Calculated properties

r2SCAN + spin-orbit coupling predicts that CrInZnSe4 in Imma has an orbital magnetic moment of chromium with spins along the a axis of -0.003 Bohr magnetons and a Cr orbital moment for magnetization along the b axis of -0.004 Bohr magnetons.
r2SCAN+rVV10 predicts that Sb(0001) on YVO4(100) (zircon structure) (remark: this method failed a lab check: a work of adhesion's change between two substrates) has an equilibrium wetting angle θeq of 63 deg.
HSE06 + spin-orbit coupling predicts that Sr5P3F in P63/mcm has an intrinsic S at 900 K of 491 μV K⁻¹.
r2SCAN gives Au2La6CO in P21/c an electric field gradient (EFG) Vzz at gold nuclei of 9.65 ×10²¹ V/m², an electric field gradient asymmetry η at the gold nucleus of 0.22, an unsigned quadrupole coupling constant (QCC) of Au of 128 MHz and a frequency of the uppermost Au NQR line of 64.4 MHz.
r2SCAN gives CuSr3N2 in C2/c an unsigned quadrupole coupling constant (QCC) of N of 0.883 MHz and a frequency of the uppermost N NQR line of 0.817 MHz.
r2SCAN predicts that Zn4PtMg in P6/mmm has an electric field gradient (EFG) Vzz at platinum nuclei of 5.44 ×10²¹ V/m² and an electric field gradient asymmetry η at the platinum nucleus of 0.10.
r2SCAN with HSE06 band edges gives W replacing Ta in γ-tantalum oxynitride (4i site at (0.19, 0, 0.8), under the growth conditions most favorable for the defect) a formation energy at the VBM for charge state +1 of -1.62 eV.
r2SCAN gives AuAgF2 in R-3m an electric field gradient (EFG) Vzz at gold nuclei of -9.24 ×10²¹ V/m², an electric field gradient asymmetry η at the gold nucleus of 0.00, an unsigned quadrupole coupling constant (QCC) of Au of 122 MHz and a frequency of the uppermost Au NQR line of 61.1 MHz.